First-principles data

compound & symmetry & functional & shear modulus [GPa] & Young's modulus of elasticity [GPa] & experimental value \\
\hline
AgBi8Sc7(BO3)16 & No. 2 & r²SCAN & 59 & 156 & - \\
RbAcTa2O7 & No. 123 & r²SCAN & 30 & 81 & - \\
Ti19AsS36 & No. 164 & r²SCAN & 33 & 79 & - \\
Rh & No. 194 & r²SCAN & 141 & 363 & Rh (Fm-3m): Young's modulus 379 GPa (293 K, low reliability); Rh (fcc, Fm-3m): shear modulus 150 GPa (293 K) \\